β-Si3N4(0001) with 6.0 NH2 and 6.0 NH per nm², C atom (in CH5AlN; bonded to 3 H and Al) of the adsorbed product of the step N-AlMe2* + NH3 → N-AlMe(NH2)* + CH4 (earlier: AlMe3 monomer binds at N-H and loses Me as CH4), coverage 0.67 per nm² by PBEsol ΔSCF on r2SCAN+rVV10 geometries (remark: its lab check passed, but had no case like this; the product may have lower forms) => C 1s BE (vs. E_vac of the adsorbate-free surface, one-point calibration to experiment) 287.48 eV
amorphous SiO2 with 4.1 Si-CH3 per nm², C atom (bonded to 3 H and Al; one of 2 alike) of intact adsorbed AlMe2(OiPr), coverage 0.69 per nm² by HSE06 ΔSCF on r2SCAN+rVV10 geometries (remark: not checked against measurements; one small patch, and a learned potential made the glass) => C 1s binding energy shift relative to C bonded to 3 H and Al in gas-phase AlMe2(OiPr) -1.54 eV
wurtzite ZnO [P63mc], Au on Zn's site, charge -1, Au relaxed off the site by HSE06 hybrid DFT => Au···O contact distance for the 3rd to 4th closest of the O atoms adjacent to Au or to its site before relaxation 2.61 Å, radial force constant for the 3rd to 4th shortest Au–O contacts (counting O atoms neighbouring Au or its unrelaxed site) 0.9 eV/Å²
reaction Co(NO)* → Co* + NO* on Si-terminated CoSi2(111) precovered with 2.7 Co per nm², slab area 1.12 × 10⁻¹⁴ cm² per cell by harmonic transition-state theory on RPBE//rev-vdW-DF2 (remark: the program warned about an electronic state) => log10(k_1/s⁻¹), forward step, T = 200 °C -4.3, log10(k_1/s⁻¹), forward step, T = 300 °C -1.3, log10(k_1/s⁻¹), forward step, T = 400 °C 0.8, common logarithm of the rate constant of the back reaction in s⁻¹ per site, at 300 °C and unit coverages -2.0
an isolated pair of neutral Zn and Se atoms, lowest electronic state found, positive if the Se end is positive by scalar-relativistic r2SCAN => dipole moment at a separation of 0.6 Å 0.82 D, dipole moment at a separation of 0.7 Å 0.45 D, dipole moment at a separation of 0.8 Å 1.13 D, dipole moment at a separation of 0.9 Å 0.42 D, dipole moment at a separation of 1 Å -0.27 D, dipole moment at a separation of 1.1 Å -0.90 D
amorphous In-Zn-O with In:Zn = 5:1, In atom (bonded to 6 O; to 5 O without the defect; 3.80 Å from the defect) at an O vacancy holding two H (charge 0; as two H on metals; the missing O was bonded to 3 In; nearest metals In at 2.0 Å, In at 2.1 Å, In at 2.3 Å, In at 2.8 Å and In at 3.3 Å) by r2SCAN meta-GGA (remark: not checked against measurements; a learned potential made the glass; with the core hole its sign may differ) => initial-state ΔBE(In 1s) vs. the In mean in the defect-free film 0.27 eV, defect-induced initial-state shift in the In 1s binding energy of the same atom 0.02 eV
pristine TiN(100), reaction thiophene → C4H3S* + H* (by C-H scission, on the surface's metal atoms), 1.16 nm² of surface per supercell by RPBE//r2SCAN+rVV10 (remark: not checked against measurements) => energy change of reaction from isolated reactants to adsorbed products 1.12 eV
a-HfO2 with a surface OH coverage of 6.7 per nm², reaction [C2H5S]* + HfCp(NMe2)3 → NMe2* + [C2H5S]Hf(C5H5)(NMe2)2 (HfCp(NMe2)3 = (cyclopentadienyl)tris(dimethylamido)hafnium) at a full inhibitor layer of ethanethiol (bound by EtSH + OH* → C2H5S* + H2O; 3.3 per nm²), lateral cell area 1.19 nm², under 10 Pa of gas by transition-state theory on r2SCAN+rVV10 (remark: not checked against measurements; an unconfirmed saddle; one patch of a glass that a learned potential made; with estimated vibrations) => base-10 logarithm of the Arrhenius A factor for reaction from the adsorbed precursor state in s⁻¹ at 250 °C 10.8, lg(k/s⁻¹) for the reaction starting from the adsorbed state, 250 °C -2.1
tantalum nitride [P-6m2], ruthenium diffusion via vacancies, substitutional on the Ta site, paired with a Ta vacancy, chemical potentials limited by the elemental phases or spontaneous vacancy formation, competing compounds neglected by optB86b-vdW on r2SCAN geometries (remark: the same calculation in r2SCAN missed its lab check; diffusion in real samples may be far faster) => diffusion activation energy at the equilibrium vacancy concentration under Ta-rich conditions 6.17 eV, diffusion activation energy at the equilibrium vacancy concentration under N-rich conditions 3.50 eV
Ni(CO)⁻ + C2H4 channel of dissociative attachment to Ni(C2H4)(CO) in the gas phase by PBE0-D3(BJ)//ωB97X-D3(BJ) (remark: not checked against measurements) => thermochemical reaction threshold ΔE(0 K) 1.11 eV
W(110) (clean surface), surface W atom (bonded to 10 W, and to Hf of the adsorbate; level with the adsorbate-free surface's top heavy atom) beside the adsorbed product of the step HfCl4 → HfCl3* + Cl*, areal coverage of 0.88 per square nanometer by r2SCAN+rVV10 (remark: the product may have lower forms) => W-W bond length (min) 2.67 Å, maximum W–W bond length 3.25 Å, W–Hf bond length to the adsorbate 2.76 Å
β-gallium oxide [C2/m], nitrogen substituting for oxygen (N_O), neutral defect with 1 unpaired electron on the three-coordinate oxygen site (two bonds to tetrahedral gallium), at 1×10²⁰ cm⁻³, orientationally averaged by HSE06 (partly with r2SCAN force constants) + T-matrix and Boltzmann transport (remark: the same calculation in r2SCAN missed its lab check; leaves out scattering by the defect's spin or reorientation) => lattice thermal conductivity κ_L at 300 K in the mass-only approximation for defect scattering 16.2 W/m·K, κ_L (300 K, defect IFC perturbation only) 16.0 W/m·K
Cu(111) with 1.1 H/nm² on the terrace, etch step *Cu + *H → CuH(g) (the Cu is an adatom, and takes H from the terrace), periodic surface cell, 0.88 nm² in area by r2SCAN+rVV10 (remark: not checked against measurements; a higher saddle may lie on the way) => E_act 0.23 eV, effective activation energy E_a,eff (largest uphill climb from any state to a later one, desorption included) 2.85 eV
CaPdPb [Pnma], relaxed using the r2SCAN functional, b the shortest axis and c the longest by r2SCAN + spin-orbit coupling + Boltzmann transport with a constant mean free path (remark: not checked against measurements) => three-axis-averaged transverse orbital Δρ/ρ(0) at Bℓ = 100 T nm (ℓ the mean free path) 2.6 %, three-axis-averaged transverse orbital Δρ/ρ(0) at Bℓ = 1000 T nm (ℓ the mean free path) 47 %, longitudinal orbital magnetoresistance Δρ/ρ at Bℓ = 100 T nm, averaged over three axes 0.52 %, longitudinal orbital magnetoresistance Δρ/ρ at Bℓ = 1000 T nm, averaged over three axes 10 %
CH3NH(a) → CH3N(a) + H(a) on RhAl(110)-Al/Rh by harmonic transition-state theory on rev-vdW-DF2 (remark: this method missed its lab check on barriers) => log10(k_1/s⁻¹), forward step, T = 200 °C 6.3, log10(k_1/s⁻¹), forward step, T = 300 °C 7.6, log10(k_1/s⁻¹), forward step, T = 400 °C 8.5, common logarithm of the rate constant of the back reaction in s⁻¹ per site, at 300 °C and unit coverages 3.9
in-layer Se interstitial defect in free-standing ML 2H-WSe2 by dielectric-dependent range-separated hybrid r2SCAN (remark: the same atoms are lower as another defect; such values missed their lab check) => charge-state transition level (+/2+) referenced to the VBM 0.16 eV, charge-state transition level (+/2+) under the CBM 2.42 eV, ε(+2/+1) − E_vac -5.61 eV, charge-state transition level (0/+) referenced to the VBM 1.09 eV, donor ionization energy (0/+) 1.49 eV, ε(+1/0) − E_vac -4.68 eV
amorphous indium gallium zinc oxide with an atomic ratio of In:Ga:Zn = 2:1:2, O atom (neighbours Ga at 1.85 Å (which has 4 O), Zn at 2.02 Å (4 O), In at 2.23 Å (4 O), In at 2.34 Å (6 O); 2.58 Å from the defect) at an O vacancy (charge +1; the missing O was bonded to 1 In, 1 Ga and 1 Zn; nearest metals In at 2.1 Å, Zn at 2.2 Å, Ga at 2.5 Å, Zn at 3.4 Å and Zn at 3.5 Å) by r2SCAN meta-GGA (remark: not checked against measurements; a learned potential made the glass; it may ionize in a larger cell; this form is never the stable one in HSE06) => ¹⁷O a_iso -50.4 MHz, smallest-magnitude ¹⁷O A-tensor principal component -40.4 MHz, intermediate-magnitude ¹⁷O A-tensor principal component -40.5 MHz, principal value of A(¹⁷O) with the largest magnitude -70.1 MHz
H⁺ fragment ion production via e⁻ + SiH4 → SiH3 + H⁺ + 2e⁻ in the gas phase by CCSD(T)//ωB97X-D3(BJ) (remark: not checked against measurements) => thermochemical reaction threshold ΔE(0 K) 17.50 eV
bare Ru(0001) slab, reaction HfCl4 → HfCl3* + Cl* at a full inhibitor layer of acetylacetone (enol) (bound by Hacac → C5H7O2* + ½ H2; 2.5 per nm²), 1.57 nm² of surface per supercell by r2SCAN+rVV10 (remark: the inhibitors move aside, over an unknown barrier) => atoms-in-molecules (AIM) charge of the reacting Hf atom at the transition state 2.53 e, atoms-in-molecules (AIM) charge of the reacting Cl atom at the transition state -0.57 e
(2×1) phase of Cl-covered Si(001), reaction Ge2H6(g) + Cl* → GeH3* + GeH3Cl(g) (exchange with a surface group; the two bonds swap partners) at a surface Ge atom next to Si, slab model with a 2.36 nm² lateral cell by transition-state theory on rev-vdW-DF2//r2SCAN+rVV10 (remark: not checked against measurements; a lower path may exist) => log10(rate/s⁻¹) per free site from the gas at 1 Torr, 400 °C -12.1, log10(rate/s⁻¹) per free site from the gas at 1 Torr, 600 °C -9.0, log10(rate/s⁻¹) per free site from the gas at 1 Torr, 800 °C -7.0, log10(rate/s⁻¹) per free site from the gas at 1 Torr, 1000 °C -5.6, log10 of the rate constant in s⁻¹ from the adsorbed state at 400 °C -3.0
zinc blende GaN with O on 6.25% of the anion sites and compensating vacancies on 2.08% of the cation sites, fully relaxed Ga47N45O3 supercell by HSE06 on r2SCAN+rVV10 geometries (remark: this method missed its lab check) => calculated VBM–CBM gap (counting any defect levels) 2.49 eV
amorphous In-Ga-Zn oxide (In:Ga:Zn = 10:1:1), In atom (bonded to 5 O and 1 H; to 5 O without the defect; 1.95 Å from the defect) at an O vacancy holding two H (charge 0; as two H on metals; the missing O was bonded to 3 In and 1 Zn; nearest metals In at 2.1 Å, In at 2.2 Å, Zn at 2.3 Å, In at 3.1 Å and In at 3.2 Å) by HSE06 on r2SCAN geometries (remark: such values missed their lab check, which had only other elements; a learned potential made the glass) => ¹¹⁵In nuclear quadrupole coupling constant (C_Q) -193 MHz
polar orthorhombic (Pca21) Hf0.5Zr0.5O2 with La on 6.25% of the cation sites and P on 6.25% of the cation sites, cell and ions relaxed to zero stress, single Hf14Zr14La2P2O64 SQS cell by HSE06 hybrid DFT (remark: the polar phase is strongly distorted; a more distorted form of the stress-free polar phase is lower; linear only in small fields) => mean strain-clamped static permittivity, electronic plus ionic 36.4, static dielectric constant along the long a axis at fixed strain 21.1, static relative permittivity ε_r along the b axis at constant strain 32.8, static k value along the polar c axis at fixed strain 55.3
Si adatom on Si-terminated A15 Mo3Si(110), unreconstructed, termination with the lowest surface energy by RPBE (remark: not checked against measurements; uses lower magnetic states in which it wasn't relaxed) => 300 °C effective formation energy referred to the bulk crystal at stoichiometry 0.37 eV
a-Al2O3 with a surface OH coverage of 7.2 per nm², butanoic acid adsorbed, 1.11 nm² of surface per supercell by r2SCAN+rVV10 (remark: one patch of a glass that a learned potential made; the slab has a lower form) => shortest adsorbate–surface O–Al distance (O of the adsorbate, Al of the surface) 1.89 Å, shortest adsorbate–surface H–O distance (H of the adsorbate, O of the surface) 1.48 Å, Δd_max(O–H)/d_0 upon adsorption 9 %, net Bader charge of the adsorbed molecule -0.08 e
gas-phase reaction ZrI4 + HF → ZrFI3 + HI by transition-state theory on r2SCAN-D4//PBE0-D3(BJ) (remark: not checked against measurements; the barrier from the reactants' complex may be much higher) => log10(k′/s⁻¹), with k′ the pseudo-first-order rate constant at 100 Pa co-reactant and 200 °C 4.0, log10(k′/s⁻¹), with k′ the pseudo-first-order rate constant at 100 Pa co-reactant and 300 °C 3.9, log10(k′/s⁻¹), with k′ the pseudo-first-order rate constant at 100 Pa co-reactant and 400 °C 3.9
gaseous Te(OMe)2, name: dimethoxotellurium by binary-encounter-Bethe (BEB) theory on Hartree-Fock orbitals with an ωB97M-V threshold (remark: not checked against measurements) => Maxwellian EII rate coefficient at kT_e = 2 eV 5.9e-16 m³/s, Maxwellian EII rate coefficient at kT_e = 3 eV 3.6e-15 m³/s, Maxwellian EII rate coefficient at kT_e = 5 eV 1.9e-14 m³/s, Maxwellian EII rate coefficient at kT_e = 10 eV 9.2e-14 m³/s
the reaction CH2NH2* → CH2NH* + H* on Ni/Si-terminated NiSi(111) by harmonic transition-state theory on optB88-vdW//rev-vdW-DF2 (remark: the same calculation in rev-vdW-DF2 missed its lab check on barriers) => log10(k_1/s⁻¹), forward step, T = 200 °C 7.2, log10(k_1/s⁻¹), forward step, T = 300 °C 8.2, log10(k_1/s⁻¹), forward step, T = 400 °C 8.8, common logarithm of the rate constant of the back reaction in s⁻¹ per site, at 300 °C and unit coverages 2.1
regular Al-O bond near the interface of Al2O3 on As-terminated In0.5Ga0.5As(001), 1.0 Å into the amorphous Al2O3 from interface 1, the upper As-terminated (001) face of In0.5Ga0.5As against Al2O3, total charge 0, reaction: Al-O + H2 → Al-H + H-O by r2SCAN+rVV10 (remark: one path at one site in one model; the bonds that change differ from those named; not checked against measurements) => initial-state energy, E_IS, with the lone neutral site and H2 in the gas phase as the energy zero 0.01 eV, relative energy of the transition state (zero: separated neutral site and H2 gas molecule) 2.22 eV, energy of the final state with respect to the neutral site plus free H2 1.93 eV
polar orthorhombic (Pca2_1) HfO2, Al on 12.5% of cation sites, Ti on 6.25% of cation sites, compensating O vacancies on 3.12% of O sites, stress-free, one Hf26Al4Ti2O62 SQS, monodomain, 1 = long axis, 3 = polarization direction with fluorite as the nonpolar reference by HSE06 hybrid DFT (remark: not checked against measurements; the polar phase is strongly distorted) => d33,f piezo coefficient of a clamped thin film (c-axis direction) -5.60 pm/V
Ni2Al3 [P-3m1], copper substituting for aluminum (Cu_Al), Al (1a) site by r2SCAN meta-GGA => ΔV_rel, 180-site supercell -1.6 Å3, shortest defect–Ni distance 2.44 Å, Q_Bader(Cu), defect atom -0.14 e
gaseous trifluoroiodomethane (CF3I), I atom (bonded to C), isolated molecule by PBEsol ΔSCF on r2SCAN+rVV10 geometries => I 3d5/2 binding energy (referenced to the vacuum level, calibrated to one measured line) 627.59 eV, I 3d5/2 binding energy shift relative to I bonded to H in gas-phase HI 0.03 eV